Calculated properties

## bare TiSi$_{2}$(001) (C54 phase) vs OH-terminated amorphous HfO$_{2}$ (6.7 groups/nm²), initial uptake of tetrakis(dimethylamido)hafnium with no inhibitor, under 10 Pa of precursor
transition-state theory on optB88-vdW//r²SCAN+rVV10 (no better than guessing on published processes) results
remark: r2SCAN+rVV10 missed its lab check on sticking probabilities; first steps on ideal surfaces, not a film's selectivity; one patch of a glass that a learned potential made; the slab has a lower form; this approach missed its lab check on selectivity; uptake on TiSi2(001) may be too high
log10(rate on TiSi$_{2}$(001) / rate on HfO$_{2}$) at 150 °C: 0.0
log10(rate on TiSi$_{2}$(001) / rate on HfO$_{2}$) at 250 °C: 0.0
log10(rate on TiSi$_{2}$(001) / rate on HfO$_{2}$) at 350 °C: 0.0